{"formula": "wolframite-type GaNbO₄", "xc": "MACE-MPA-0 (machine-learned potential)", "remark": "without LO-TO splitting", "highest Γ-point phonon frequency [cm^-1]": 778}
{"formula": "C₆H₈As₈S₈", "sg": "C2/m", "case": "at 3 GPa", "xc": "DFT (LDA)", "remark": "doubtful: the cells may differ in a second way, such as a distortion that only some of them made, so their differences needn't come from the stated change", "average DOS within approximately ±0.4 eV of the Fermi level [states/eV per atom]": 0.279}
{"formula": "CaAt₂", "sg": "P-3m1", "xc": "HSE06+D3", "stiffness matrix element C33 [GPa]": 11.10, "stiffness matrix element C44 [GPa]": 2.73, "ν_VRH": 0.266}
{"formula": "YSeH", "sg": "P-6m2", "xc": "SCAN", "median of the energy distribution of optical transitions [eV]": 5.510}
{"formula": "Ba₃V₂O₆", "sg": "I4/mmm", "xc": "OFR2", "average DOS within approximately ±0.4 eV of the Fermi level [states/eV per atom]": 0.448, "spin polarisation in the vicinity of the Fermi level [%]": 75.59, "largest atomic spin magnetic moment [Bohr magnetons]": 1.522}
{"formula": "ZrCo₂In", "sg": "Fm-3m", "xc": "DFT (LDA)", "magnetization M [μB/atom]": 0.14}
{"formula": "Co₂Ni₁₂CuAg", "sg": "Cmmm", "xc": "SevenNet-0 (machine-learned potential)", "lowest q = 0 optical phonon frequency ν_opt (minus sign if imaginary) [cm^-1]": 94.94}
{"formula": "Pd₃NiGe₄", "sg": "Pm", "xc": "MACE-MPA-0 (machine-learned potential)", "lowest q = 0 optical phonon frequency ν_opt (minus sign if imaginary) [cm^-1]": 78.45}